DFT results

formula, symmetry, functional, result
BiK2Rb4Sb, "P-6m2, No. 187", r2SCAN shifted to the HSE06 gap + spin-orbit coupling, long-wavelength limit of the optical refractive index n∞ 2.79; electronic dielectric constant 7.79; n(589 nm) 2.61; long-wavelength birefringence 0.138; birefringence Δn at 589 nm 0.145; direct absorption onset at α = 1 μm⁻¹ 0.53 eV
In3SBr7, "P3m1, No. 156", r2SCAN+rVV10 shifted to the HSE06 gap, long-wavelength limit of the optical refractive index n∞ 2.10; electronic dielectric constant 4.39; n(589 nm) 2.18; long-wavelength birefringence 0.036; birefringence Δn at 589 nm 0.037; Abbe number Vd 17
YHoRb2Se4, "P2/m, No. 10", r2SCAN+rVV10 shifted to the HSE06 gap, long-wavelength limit of the optical refractive index n∞ 2.26; electronic dielectric constant 5.11; n(589 nm) 2.40; long-wavelength birefringence 0.099; birefringence Δn at 589 nm 0.137; direct absorption onset at α = 1 μm⁻¹ 3.52 eV
Cs2S2, Immm, r2SCAN+rVV10 shifted to the HSE06 gap, long-wavelength limit of the optical refractive index n∞ 1.80; electronic dielectric constant 3.23; n(589 nm) 1.85; long-wavelength birefringence 0.171; birefringence Δn at 589 nm 0.195; Abbe number Vd 18